First-principles data

## Y₁₆CoW₇O₄₈ in P1
HSE06 results
calculated bandgap: 1.76 eV

## Hf₇Re(P₂O₇)₈ in P1
HSE06 results
calculated bandgap: 3.70 eV

## Bi₇Ga₁₆ReS₃₂ in I4
HSE06 results
calculated bandgap: 1.40 eV

## TbSb₃Se₆ in P2₁/m, start: r²SCAN
GW (G₀W₀@r2SCAN) results
remark: 4f levels left out
calculated bandgap: 1.14 eV

## Cu₈PdAl₁₅O₃₂ in C2/m
r2SCAN+U results
calculated bandgap: 0.00 eV

## PtSi₆₄ in R3̄m
r2SCANh results
calculated bandgap: 0.91 eV

## Nd₃ErO₆ in R3̄
HSE06 results
remark: 4f levels left out
calculated bandgap: 5.50 eV

## ZnAl₁₀O₁₆ in R3m
HSE06 results
calculated bandgap: 6.42 eV

## NaGaGeS4 in I-4
r2SCAN+rVV10 results
calculated bandgap: 3.27 eV

## LaAsO₃ in P2₁/c
HSE06 results
calculated bandgap: 4.79 eV

## HoAg₁₆In₁₅Se₁₆S₁₆ in C2
HSEsol results
remark: 4f levels left out
calculated bandgap: 1.28 eV

## Sr2AgScO4 in P4/mmm
HSE06 results
calculated bandgap: 3.15 eV